Simulation summary

crystal & space group & system & method & remark & result \\
\hline
tetragonal NiZr$_{2}$Si$_{2}$ & P4/mbm & - & DFT-PBEsol & - & volume 15.8 Å³ per atom \\
monoclinic GaInAlBAs$_{4}$ & Pm & pressurized to 3 GPa & DFT-HSE06 & without LO-TO splitting & highest zone-center phonon 606 cm⁻¹ \\
rhombohedral PbAgSeI & R3m & - & DFT-HSE06 & - & computed smallest direct gap 2.165 eV \\
monoclinic Ir$_{2}$HfSc & C2/m & - & DFT-r2SCAN & - & lattice constant a 6.241 Å; lattice constant b 6.983 Å; lattice constant c 3.118 Å; density 14.86 g/cm³; mean distance to the nearest neighbour 2.812 Å; mean distance from Hf to its 14 nearest neighbours 2.997 Å \\
orthorhombic NbTa$_{2}$CN$_{2}$ & Ama2 & - & DFT-PBEsol & without LO-TO splitting & highest zone-center phonon 740 cm⁻¹ \\
Nb3Pd & Pm-3n & - & DFT-r2SCAN & - & lowest optical phonon at the zone centre (negative if imaginary) 77.17 cm⁻¹ \\
monoclinic Au$_{2}$Te$_{2}$Se & C2/m & - & DFT-r2SCAN & - & volume 23.8 Å³ per atom \\
orthorhombic silver aluminum disulfide & Pna2$_{1}$ & - & DFT (LDA) & - & formation energy -0.88 eV per atom \\